First-principles data

Within evGW0@r2SCAN, Ge substituting for Si (site 1 of 3) in HP2-SiS2 (P21/c) (1 in 12) is found to have a calculated largest spacing between adjacent energy levels near the Fermi level of 4.640 eV and a calculated highest occupied to lowest unoccupied eigenvalue gap of 4.640 eV.
A neutral F interstitial in SnMgO₂ (Aem2, no. 39) (calculated in a cell of 32 atoms) was studied in HSE06+D3(BJ) (remark: doubtful: a missing or small moment may come from starting with too little spin, or none), where its calculated largest spacing between adjacent energy levels near the Fermi level equals 1.967 eV and its calculated highest occupied to lowest unoccupied eigenvalue gap equals 0.000 eV.
A neutral P monovacancy (site 1 of 2) in AuSr₈P₅ (I-4, no. 82) (calculated in a cell of 28 atoms) was studied in DFT-HSE06 (remark: doubtful), where its calculated largest spacing between adjacent energy levels near the Fermi level equals 0.753 eV.
A neutral S vacancy (site 1 of 5) in Pb3Zn2S5 (Cm) (30-atom cell) was studied in HLE16, where its calculated largest spacing between adjacent energy levels near the Fermi level equals 1.813 eV and its calculated highest occupied to lowest unoccupied eigenvalue gap equals 0.000 eV.
Within DFT-r2SCAN, a neutral Se monovacancy (site 5 of 7) in Zn₈SSe₇ (P3m1, no. 156) (calculated in a cell of 48 atoms) is found to have a calculated largest spacing between adjacent energy levels near the Fermi level of 1.782 eV and a calculated highest occupied to lowest unoccupied eigenvalue gap of 1.782 eV.
Within DFT-r2SCAN, Zn₄S₂SeTe (P-4m2, no. 115) is found to have a calculated largest spacing between adjacent energy levels near the Fermi level of 1.578 eV and a calculated highest occupied to lowest unoccupied eigenvalue gap of 1.578 eV.
A neutral S vacancy (site 1 of 2) in Zn6S3Se2Te (C222) (24-atom cell) was studied in DD-RSH-CAM, where its calculated largest spacing between adjacent energy levels near the Fermi level equals 2.697 eV and its calculated highest occupied to lowest unoccupied eigenvalue gap equals 2.697 eV.
Within SCAN+rVV10, a neutral Fe monovacancy (site 2 of 2) in FeKSSe (P2, no. 3) (calculated in a cell of 48 atoms) is found to have a calculated largest spacing between adjacent energy levels near the Fermi level of 0.638 eV and a calculated highest occupied to lowest unoccupied eigenvalue gap of 0.087 eV.
Ca incorporated on the K sublattice in TiAg₂K₂Se₄ (C222, no. 21) (on 1 of 8 sublattice sites) was studied in DFT-HSE06, where its calculated largest spacing between adjacent energy levels near the Fermi level equals 1.221 eV, its calculated highest occupied to lowest unoccupied eigenvalue gap equals 0.514 eV, its total magnetization of the cell equals 1 Bohr magnetons and its largest local magnetic moment (spin contribution) equals 0.426 Bohr magnetons.
Within DFT-PBEsol, Br incorporated on the Cl sublattice in VCsCl₆ (F-43m, no. 216) (on 1 of 24 sublattice sites) is found to have a calculated largest spacing between adjacent energy levels near the Fermi level of 0.704 eV and a calculated highest occupied to lowest unoccupied eigenvalue gap of 0.704 eV.
V substituting for Ge in GeS2 (P42/nmc) (1 in 8) was studied in HSE06+D3(BJ), where its calculated largest spacing between adjacent energy levels near the Fermi level equals 1.794 eV, its calculated highest occupied to lowest unoccupied eigenvalue gap equals 1.794 eV, its total magnetization of the cell equals 1 Bohr magnetons and its largest local magnetic moment (spin contribution) equals 1.010 Bohr magnetons. Measurements on undoped GeS2 (amorphous) find an optical gap of 3.07 eV.
Within PBE0, IrN2 (P21/c) is found to have a calculated largest spacing between adjacent energy levels near the Fermi level of 1.906 eV and a calculated highest occupied to lowest unoccupied eigenvalue gap of 1.906 eV.
Pb substituting for Na (site 1 of 2) in Na2InRhO4 (P2/m) (1 in 8) was studied in DFT-HSE06, where its calculated largest spacing between adjacent energy levels near the Fermi level equals 2.584 eV and its calculated highest occupied to lowest unoccupied eigenvalue gap equals 0.000 eV.
Within r2SCAN+D3(BJ), HgAt2 (P42/nmc) is found to have a calculated largest spacing between adjacent energy levels near the Fermi level of 0.680 eV and a calculated highest occupied to lowest unoccupied eigenvalue gap of 0.680 eV.
Within DFT-HSE06, O substituting for N in Sr4N2BrI (R-3m) (1 in 8) is found to have a calculated largest spacing between adjacent energy levels near the Fermi level of 2.498 eV and a calculated highest occupied to lowest unoccupied eigenvalue gap of 0.000 eV.
Ga2SeS (P-6m2) was studied in r2SCAN+rVV10, where its calculated largest spacing between adjacent energy levels near the Fermi level equals 1.537 eV and its calculated highest occupied to lowest unoccupied eigenvalue gap equals 1.537 eV.
Se incorporated on the Zn sublattice in chalcopyrite zinc tin diarsenide (I-42d, no. 122) (on 1 of 10 sublattice sites) was studied in HSE12s, where its calculated largest spacing between adjacent energy levels near the Fermi level equals 0.909 eV and its calculated highest occupied to lowest unoccupied eigenvalue gap equals 0.909 eV. Experimentally, undoped ZnSnAs2 (I-42d) has a band gap of 0.7 eV.
Within r2SCAN0, Cr incorporated on the Mg sublattice in geikielite (magnesium metatitanate) (on 1 of 14 sublattice sites) is found to have a calculated largest spacing between adjacent energy levels near the Fermi level of 2.463 eV, a total magnetization of the cell of 4 Bohr magnetons and a largest local magnetic moment (spin contribution) of 3.440 Bohr magnetons. As measured, undoped MgTiO3 (R-3) has a band gap of 3.7 eV (298 K).
Within DD-r2SCANH, a neutral Br-on-Mn antisite in RbMnCl2Br (I4/mcm) (40-atom cell) is found to have a calculated largest spacing between adjacent energy levels near the Fermi level of 1.154 eV, a total magnetization of the cell of 2 Bohr magnetons and a largest local magnetic moment (spin contribution) of 4.598 Bohr magnetons.
Within DFT-HSE06, HfKO₃ (C2/m, no. 12) is found to have a calculated largest spacing between adjacent energy levels near the Fermi level of 5.532 eV and a calculated highest occupied to lowest unoccupied eigenvalue gap of 5.532 eV.
Bi₄ScSbTe₉ (Cm, no. 8) was studied in vdW-DF-cx, where its calculated largest spacing between adjacent energy levels near the Fermi level equals 0.753 eV and its calculated highest occupied to lowest unoccupied eigenvalue gap equals 0.753 eV.
Within DFT-HSE06, Ga₇InP₅As₃ (Pm, no. 6) is found to have a calculated largest spacing between adjacent energy levels near the Fermi level of 1.802 eV and a calculated highest occupied to lowest unoccupied eigenvalue gap of 1.802 eV.
Within DFT (LDA), calcium carbonate (CaCO₃) (P-1, no. 2) is found to have a calculated largest spacing between adjacent energy levels near the Fermi level of 4.704 eV and a calculated highest occupied to lowest unoccupied eigenvalue gap of 4.704 eV.
A neutral F monovacancy (next to 1 Mn and 2 Zn) in ZnMnF₄ (Pnc2, no. 30) (calculated in a cell of 24 atoms) was studied in DFT-HSE06 (remark: not the ground state), where its calculated largest spacing between adjacent energy levels near the Fermi level equals 1.265 eV, its calculated highest occupied to lowest unoccupied eigenvalue gap equals 1.092 eV, its total magnetization of the cell equals 19 Bohr magnetons and its largest local magnetic moment (spin contribution) equals 4.455 Bohr magnetons.